DFT results

DFT-r2SCAN predicts that SmCuPb (space group P6$_{3}$mc) has a mean atomic volume of 23 Å3/atom.

DFT-HSE06 predicts that NaScTiO4 (space group Pmc21) has a theoretical minimum direct band gap of 4.28 eV.

DFT-r2SCAN gives V$_{2}$IrB$_{2}$ (space group Pnnm) a bulk modulus B of 297 GPa.

DFT-r2SCAN gives P$_{4}$O$_{7}$S (space group P$\bar{1}$) a formation energy from the elements of -1.7 eV atom⁻¹.